Simulation summary

Al₅InP₂As₄ (P3m1, #156), -1% uniaxial strain along [1-100] / HSE / volume per atom 23 A^3/atom
VMn₂Ge (P4/mmm, #123), +2.4% biaxial strain in the (100) plane, other dimensions held / LDA+SOC / density of states within about 0.2 eV of the Fermi energy 0.885 states/eV per atom / maximum site-projected spin moment 0.615 μ_B / magnitude of the largest atomic orbital magnetic moment 0.011 μ_B